DFT results

| Compound | Space group | System | Theory | Remark | Result |
|---|---|---|---|---|---|
| SnTe | Pnma | -3% biaxial strain in the (100) plane, other dimensions held | r2SCAN meta-GGA | - | electronic DOS in a window of about ±0.2 eV centered on the Fermi energy 0.053 states/eV per atom |
| Al4Pb | I4/m | - | mBEEF | - | electronic DOS in a window of about ±0.2 eV centered on the Fermi energy 0.427 states/eV per atom |
| CdPdAu6 | I4/mmm | at 2 GPa | HSE06 hybrid DFT | doubtful | electronic DOS in a window of about ±0.2 eV centered on the Fermi energy 0.277 states/eV per atom |
| antiperovskite Ni3CuN | - | - | DFT-LDA | - | electronic DOS in a window of about ±0.2 eV centered on the Fermi energy 0.992 states/eV per atom |
| TaMoPtNi | Pmmm | - | r2SCAN meta-GGA | - | electronic DOS in a window of about ±0.2 eV centered on the Fermi energy 0.712 states/eV per atom; Fermi-surface average of vF 3.868 10⁵ m/s; unscreened plasma energy averaged over polarisation directions 5.288 eV; directionally averaged resistivity–mean free path product 9.544 10⁻¹⁶ Ω m² |
| HfTiSi | I4/mmm | - | r2SCAN meta-GGA | - | electronic DOS in a window of about ±0.2 eV centered on the Fermi energy 0.827 states/eV per atom |
| HfZr3CN3 | Pm-3m | - | DFT (PBEsol) | - | electronic DOS in a window of about ±0.2 eV centered on the Fermi energy 0.281 states/eV per atom; Hill shear modulus 172.7 GPa; isotropic Young's modulus in the Voigt–Reuss–Hill (VRH) scheme 426.2 GPa; C11 582.7 GPa; C12 109.2 GPa; C44 139.5 GPa |
| Si4GeSn3 | Cm | -2% uniaxial strain along [100] | v2-sregTM | - | electronic DOS in a window of about ±0.2 eV centered on the Fermi energy 0.026 states/eV per atom |
| Zr2AgGa | P4/mmm | - | WC | - | electronic DOS in a window of about ±0.2 eV centered on the Fermi energy 0.851 states/eV per atom; Fermi-surface average of vF 3.863 10⁵ m/s |
| Ca2AgZn | P4/mmm | - | HSE06 hybrid DFT | - | electronic DOS in a window of about ±0.2 eV centered on the Fermi energy 0.635 states/eV per atom |
| Au3AgZn4 | R-3m | - | BLYP | - | electronic DOS in a window of about ±0.2 eV centered on the Fermi energy 0.241 states/eV per atom |
| ordered Ba2As0.5P0.5 | P4/mmm | - | r2SCAN+SOC | - | electronic DOS in a window of about ±0.2 eV centered on the Fermi energy 0.608 states/eV per atom |